{"compound": "Ca3TiNb3N8", "space_group": "R-3m", "method": "r²SCAN", "(ρλ)_max (worst transport axis) [×10⁻¹⁶ Ω m²]": 31.5}
{"compound": "Ir₄TaSc₃", "space_group": "#139", "method": "r²SCAN", "(ρλ)_max (worst transport axis) [×10⁻¹⁶ Ω m²]": 55.9}
{"compound": "AgNiMg₄", "space_group": "#123", "method": "r²SCAN", "(ρλ)_max (worst transport axis) [×10⁻¹⁶ Ω m²]": 11.6}
{"compound": "Zn₂Rh₄VGe", "space_group": "#123", "method": "r²SCAN", "(ρλ)_max (worst transport axis) [×10⁻¹⁶ Ω m²]": 36.3}
{"compound": "Au₂Ca₃Ge₃", "space_group": "#63", "method": "r²SCAN", "(ρλ)_max (worst transport axis) [×10⁻¹⁶ Ω m²]": 39.1}
{"compound": "SnCuRu₂Sc₄", "space_group": "#166", "method": "r²SCAN", "(ρλ)_max (worst transport axis) [×10⁻¹⁶ Ω m²]": 16.5}
{"compound": "Pd₂Mg₃Sr₄", "space_group": "#12", "method": "r²SCAN", "(ρλ)_max (worst transport axis) [×10⁻¹⁶ Ω m²]": 28.5}
{"compound": "C₁₂H₁₆AuS₈", "space_group": "#1", "method": "r2SCAN+rVV10", "(ρλ)_max (worst transport axis) [×10⁻¹⁶ Ω m²]": 246}
{"compound": "SnNiSc₂", "space_group": "#11", "method": "r²SCAN", "(ρλ)_max (worst transport axis) [×10⁻¹⁶ Ω m²]": 53.1}
{"compound": "Ag5Ga2", "space_group": "C2/c", "method": "r²SCAN", "(ρλ)_max (worst transport axis) [×10⁻¹⁶ Ω m²]": 13.8}
{"compound": "Sc₂GeTe", "space_group": "#194", "method": "r²SCAN", "(ρλ)_max (worst transport axis) [×10⁻¹⁶ Ω m²]": 81.2}
{"compound": "LaIrAl5", "space_group": "P4/mmm", "method": "r²SCAN", "(ρλ)_max (worst transport axis) [×10⁻¹⁶ Ω m²]": 45.9}
{"compound": "Ni₂LaSrGe₄", "space_group": "#38", "method": "r²SCAN", "(ρλ)_max (worst transport axis) [×10⁻¹⁶ Ω m²]": 31.0}
{"compound": "Ga₅CuHf", "space_group": "#123", "method": "r²SCAN", "(ρλ)_max (worst transport axis) [×10⁻¹⁶ Ω m²]": 12.9}
{"compound": "In₈AuMg₂", "space_group": "#123", "method": "r²SCAN", "(ρλ)_max (worst transport axis) [×10⁻¹⁶ Ω m²]": 11.1}
{"compound": "Pd3Pt2In2", "space_group": "C2/m", "method": "r²SCAN", "(ρλ)_max (worst transport axis) [×10⁻¹⁶ Ω m²]": 16.6}
{"compound": "Hf₆NS", "space_group": "#148", "method": "r²SCAN", "(ρλ)_max (worst transport axis) [×10⁻¹⁶ Ω m²]": 37.3}
{"compound": "AuPt₂Mn", "space_group": "#139", "method": "r²SCAN", "(ρλ)_max (worst transport axis) [×10⁻¹⁶ Ω m²]": 16.0}
{"compound": "Ir₅Sc₂Sb", "space_group": "#55", "method": "r²SCAN", "(ρλ)_max (worst transport axis) [×10⁻¹⁶ Ω m²]": 33.7}
{"compound": "Zn₂Ni₉V", "space_group": "#123", "method": "r²SCAN", "(ρλ)_max (worst transport axis) [×10⁻¹⁶ Ω m²]": 27.7, "current spin polarization [%]": -1}
{"compound": "FeCr₅V₆", "space_group": "#71", "method": "r²SCAN", "(ρλ)_max (worst transport axis) [×10⁻¹⁶ Ω m²]": 10.2, "current spin polarization [%]": -27}
{"compound": "Zn₁₅Ti", "space_group": "#187", "method": "r²SCAN", "(ρλ)_max (worst transport axis) [×10⁻¹⁶ Ω m²]": 23.8}
{"compound": "Au2AgIn", "space_group": "I-4m2", "method": "r²SCAN", "(ρλ)_max (worst transport axis) [×10⁻¹⁶ Ω m²]": 11.3}
{"compound": "BaAg6Al4", "space_group": "P-6m2", "method": "r²SCAN", "(ρλ)_max (worst transport axis) [×10⁻¹⁶ Ω m²]": 16.9}
{"compound": "Ga₆Pt₄Ca", "space_group": "#187", "method": "r²SCAN", "(ρλ)_max (worst transport axis) [×10⁻¹⁶ Ω m²]": 19.8}
{"compound": "Al₅GaZr₂", "space_group": "#55", "method": "r²SCAN", "(ρλ)_max (worst transport axis) [×10⁻¹⁶ Ω m²]": 11.4}
{"compound": "ScZnLa₂Se₅", "space_group": "#36", "method": "r²SCAN", "(ρλ)_max (worst transport axis) [×10⁻¹⁶ Ω m²]": 503}
{"compound": "Ga₂Nb₃ZrC₂", "space_group": "#156", "method": "r²SCAN", "(ρλ)_max (worst transport axis) [×10⁻¹⁶ Ω m²]": 26.6}
{"compound": "Zn₂Pd₂Ba", "space_group": "#139", "method": "r²SCAN", "(ρλ)_max (worst transport axis) [×10⁻¹⁶ Ω m²]": 31.6}
{"compound": "GaCu₅", "space_group": "#155", "method": "r²SCAN", "(ρλ)_max (worst transport axis) [×10⁻¹⁶ Ω m²]": 9.26}
{"compound": "MnZr₃", "space_group": "#71", "method": "r²SCAN", "(ρλ)_max (worst transport axis) [×10⁻¹⁶ Ω m²]": 23.4}
{"compound": "Ga₃Mo₂V₄C₃", "space_group": "#15", "method": "r²SCAN", "(ρλ)_max (worst transport axis) [×10⁻¹⁶ Ω m²]": 34.7}